amorphous InGaZnO4 (a-InGaZnO4), Zn atom (neighbours O at 1.93, 1.94, 2.04 and 2.08 Å; nearest metal Zn at 2.90 Å; 2.61 Å from the defect) at interstitial H (charge +1; as a hydroxyl; nearest metals Zn at 2.3 Å, Ga at 2.5 Å, Zn at 2.6 Å, Ga at 2.7 Å and Zn at 3.4 Å) / HSE06 on r2SCAN geometries (remark: such values missed their lab check; a learned potential made the glass) / ⁶⁷Zn quadrupolar coupling constant C_Q: -32.6 MHz / quadrupole asymmetry parameter η: 0.21